First-principles data

According to r²SCAN, Pd5PtCu2 (space group Pbam) has a states at Fermi level with spin-orbit coupling of 1.02 per eV per atom.

According to r²SCAN, V2WPt8 (space group C2/m) has a states at Fermi level with spin-orbit coupling of 0.71 per eV per atom and a cohesive energy with spin-orbit coupling of 5.69 eV/atom.